Computed values

| Crystal | Space group | Case | Theory | Remark | Result |
|---|---|---|---|---|---|
| Ti12In2TlSn | P-6m2 | +0.75% uniaxial strain along [0001] | DFT (PBE) | - | density of states within about 0.4 eV of the Fermi level 1.187 states/eV per atom |
| VNbO4 | P-4m2 | - | DFT (PBE) | - | volume 10.3 Å³ per atom |
| TiTaNiAl9 | Fmm2 | in the TiTaNbAl9 lattice | DFT (PBE) | - | calculated band gap 0.00 eV |
| SnSi2Ge3 | Cm | - | PET-MAD-S 1.6 (machine-learned potential) | - | energy relative to the Cm order with 44% unlike pairs 1.879 meV/atom |
| CaCdAsCl | P-6m2 | - | DFT (PBE) | - | energy of formation -1.12 eV per atom |
| Sc3In2N5 | I4/mmm | - | DFT (PBE) | doubtful: the gap is so narrow that the bands may be inverted | mean electron mass 0.25 electron masses |
| Sr2TiPbO6 | Amm2 | - | DFT (PBE) | - | energy of formation -2.32 eV per atom |
| InS | C2/m | - | PBE+D3(BJ) | - | hole mass (harmonic mean over directions) 0.311 m_e |
| ScIn2N3 | Cmc21 | +0.5% [001] uniaxial strain | DFT (PBE) | - | calculated band gap 1.50 eV |
| Cu2NF | P-4m2 | - | revPBE | - | density of states within about 0.2 eV of the Fermi level 0.340 states/eV per atom; mean Fermi velocity 3.333 10⁵ m/s; shear modulus (Hill average) 12.33 GPa; Young's modulus (Hill average) 35.36 GPa; elastic constant C11 128.1 GPa; elastic constant C12 44.33 GPa |
| TiMoVN3 | Imm2 | at 6 gigapascals | WC | - | density of states within about 0.2 eV of the Fermi level 0.616 states/eV per atom |
| ScGaMgO4 | R3m | - | SevenNet-l3i5+D3(BJ) (machine-learned potential) | - | energy of formation -2.76 eV per atom |
| germanium selenide | - | two-dimensional (2D) nanosheet | HSE06 hybrid DFT | doubtful | ionization potential 6.09 eV |
| hafnium silicate | P-6m2 | +1% biaxial strain parallel to (10-10) | r2SCAN+D3(BJ)-ATM | - | energy relative to the unstrained cell 1.669 meV/atom; mean in-plane stress, positive in tension 1.183 GPa |
| gallium telluride | - | two-dimensional (2D) nanosheet | PET-OMat-S (machine-learned potential) | - | energy of formation -0.37 eV per atom |
| Fe3Pt3PdNi5 | Pm | - | PET-OMat-S (machine-learned potential) | - | shear modulus (Hill average) 82.18 GPa; Young's modulus (Hill average) 208.4 GPa; Poisson's ratio (Hill average) 0.268; longitudinal speed of sound in a polycrystal 4.567 km/s; transverse speed of sound in a polycrystal 2.571 km/s; elastic Debye temperature 363.8 K |